Computed values

compound & space group & case & measured & method & remark & IP [eV] \\
\hline
TlTaS3 & Pnma & (010) surface, 5.2 Å film & - & DFT (PBEsol) & - & 6.19 \\
Cd5SeTe4 & R3m & (11-20) surface, 9.2 Å film & - & HSE06 hybrid DFT & - & 5.90 \\
zincblende Si0.5Ge0.5 & - & (110) face, 15.9 Å film, hydrogen-capped & - & DFT (PBE) & - & 4.47 \\
gallium(III) arsenide & - & thin (110)-oriented layer, about 8 Å thick & - & MS2 & - & 5.19 \\
WSSe & - & two-dimensional structure & - & r2SCAN meta-GGA & doubtful & 5.29 \\
t-zirconium oxide & - & (100) face, 3.6 Å film & - & BLYP & - & 6.08 \\
Ga2TeS & - & sheet & - & DFT (PBE) & doubtful & 4.92 \\
SnSi2CGe2 & Imm2 & (100) surface, 3.8 Å film & - & DFT (PBEsol) & - & 4.94 \\
wurtzite cadmium telluride & P6_3mc & (10-10) face, 11.9 Å film & CdTe (phase not stated): ionisation energy 5.78 eV (p-type, quoted as hole affinity) & DFT (PBE) & - & 5.25 \\
rutile hafnium dioxide & - & (001) face, 6.4 Å film & - & DFT (PBE) & - & 6.44 \\
sinoite (disilicon dinitride oxide) & - & (010) face, 8.3 Å film & - & DFT (PBEsol) & - & 6.58 \\
zirconium triselenide & - & two-dimensional structure & - & DFT (PBE) & - & 5.36 \\
TiSnO4 & I-4m2 & (100) face, 7.6 Å film & - & HSE03 & - & 7.99 \\
SnPtSe4 & Imma & (110) surface, 10.9 Å film & - & HSE06@PBE & - & 6.03 \\
vacancy-ordered double perovskite cesium hexachloroplumbate(IV) & - & (111) face, 18.8 Å film & - & RPBE+D3(BJ) & - & 6.92 \\
Al6Te2SSe3 & - & two-dimensional structure & - & PBE+D3 & doubtful & 5.35 \\
WMo2S6 & Cm & two-dimensional structure, 2 layers & - & r2SCAN+D3(BJ) & doubtful & 5.57 \\
CaAl2Ge2 & P-3m1 & (10-11) face, 6.5 Å film & - & DFT (PBEsol) & - & 4.25 \\
Sb4Se3Te3 & Pm & sheet, 2 layers & - & HSE06 hybrid DFT & doubtful & 4.61 \\
ordered In0.5Al0.5P0.5Sb0.5 & R3m & (11-20) face, 8.4 Å film & - & DFT-LDA & - & 5.15 \\
orthorhombic barium bromide & Pnma & (001) face, 9.9 Å film & - & r2SCAN meta-GGA & - & 6.87 \\
rock-salt AgCl & Fm-3m & (001) surface, 5.4 Å film & AgCl (Fm-3m): ionisation energy 6 eV (photoemission threshold) & r2SCAN meta-GGA & - & 5.90 \\
ordered Cs0.5Rb0.5F & R-3m & (11-20) face, 8.4 Å film & - & DFT (PBE) & - & 5.19 \\
ordered Cd0.5Hg0.5Te & P3m1 & (11-20) face, 6.9 Å film & - & DFT (PBE) & - & 5.23 \\
Ga3AsSb2 & P3m1 & (11-20) face, 8.6 Å film & - & DFT (PBE) & - & 4.65 \\
AlGa5Se6 & - & neutral Se-on-Ga antisite (site 3 of 3) in a sheet, 36-atom cell & - & HSE06@PBE & doubtful & 5.71 \\
Mg3SeTe2 & P6_3mc & (10-10) face, 7.8 Å film & - & HSE06@PBE & - & 6.21 \\
hafnium orthosilicate & F-43m & (110) face, 11.6 Å film & - & DFT (PBE) & - & 5.52 \\
boron nitride & - & thin (110)-oriented layer, about 9 Å thick, with Al for the outermost B & - & DFT-LDA & - & 3.10 \\
Ge2SiC & P3m1 & (11-20) face, 7.0 Å film & - & r2SCAN meta-GGA & - & 4.67 \\
ordered Cs0.5Rb0.5Cl & P4/mmm & (110) face, 10.1 Å film & - & DFT (PBEsol) & - & 5.80 \\
ordered Sc0.25Al0.75N & Cm & (010) face, 8.1 Å film & - & DFT (PBE) & - & 4.90 \\